Simulation summary

1. VRh in Pm-3m, using the VCo cell parameters: AM05 calculated band gap 0.00 eV